DFT results

r2SCAN+rVV10 predicts that amorphous (SnO2)0.68(ZnO)0.14(HfO2)0.12(GeO2)0.06 (remark: a learned potential made the glass) has a high-frequency relative permittivity (ε∞) of 4.19 and an εs of 14.7.

r2SCAN+rVV10 predicts that amorphous Sb26Ge20S49Se5 (remark: a learned potential made the glass) has a high-frequency relative permittivity (ε∞) of 8.23 and an εs of 19.7.

r2SCAN+rVV10 predicts that a-SiZrAlON (29.4 at.% Si, 8.6 at.% Zr, 2.9 at.% Al, 16.5 at.% O and 42.6 at.% N) (remark: a learned potential made the glass) has a high-frequency relative permittivity (ε∞) of 4.35 and an εs of 11.6.

r2SCAN+rVV10 gives amorphous (SiO2)0.708(B2O3)0.124(ZnO)0.169 (remark: a learned potential made the glass) a high-frequency relative permittivity (ε∞) of 2.30 and an εs of 4.96.

r2SCAN+rVV10 predicts that amorphous Si0.81Sr0.19O0.62N0.79 (remark: a learned potential made the glass) has a high-frequency relative permittivity (ε∞) of 3.29 and an εs of 8.73.

r2SCAN+rVV10 predicts that amorphous Si8Se78Te14 (remark: a learned potential made the glass) has a high-frequency relative permittivity (ε∞) of 7.90 and an εs of 12.1.

r2SCAN+rVV10 gives amorphous Si0.42Al0.23Zr0.23B0.12O0.84N0.66 (remark: a learned potential made the glass) a high-frequency relative permittivity (ε∞) of 3.85 and an εs of 10.9.

r2SCAN+rVV10 gives amorphous Al62Y38 oxide (remark: a learned potential made the glass) a high-frequency relative permittivity (ε∞) of 3.25 and an εs of 13.6.

r2SCAN+rVV10 predicts that amorphous Ga17Sb27Te50Se6 (at.%) (remark: a learned potential made the glass) has a high-frequency relative permittivity (ε∞) of 14.8 and an εs of 37.1.

r2SCAN+rVV10 gives amorphous ZnO–Al2O3 (88.3 mol% ZnO, 11.7 mol% Al2O3) (remark: a learned potential made the glass) a high-frequency relative permittivity (ε∞) of 3.70 and an εs of 11.0.

r2SCAN+rVV10 predicts that amorphous Si0.43Y0.26Al0.24B0.07O1.25N0.31 (remark: a learned potential made the glass) has a high-frequency relative permittivity (ε∞) of 3.14 and an εs of 9.63.

r2SCAN+rVV10 gives amorphous Hf0.62Zr0.38O0.86N0.76 (remark: a learned potential made the glass) a high-frequency relative permittivity (ε∞) of 6.23 and an εs of 27.2.

r2SCAN+rVV10 gives amorphous TiO2–HfO2 (63 mol% TiO2, 37 mol% HfO2) (remark: a learned potential made the glass) a high-frequency relative permittivity (ε∞) of 5.09 and an εs of 25.0.

r2SCAN+rVV10 predicts that amorphous Hf0.73Ba0.27O0.71N0.68 (remark: a learned potential made the glass) has a high-frequency relative permittivity (ε∞) of 5.14 and an εs of 21.6.

r2SCAN+rVV10 gives amorphous Hf0.85Zr0.09Sc0.06O0.79N0.79 (remark: a learned potential made the glass) a high-frequency relative permittivity (ε∞) of 6.21 and an εs of 27.7.

r2SCAN+rVV10 predicts that amorphous GeO2–TiO2 (61 mol% GeO2, 39 mol% TiO2) (remark: a learned potential made the glass) has a high-frequency relative permittivity (ε∞) of 3.43 and an εs of 10.1.